DFT results

Within HSE06 hybrid DFT, CrGaS2Br2 [Pmm2] is found to have a computed band gap of 1.55 eV.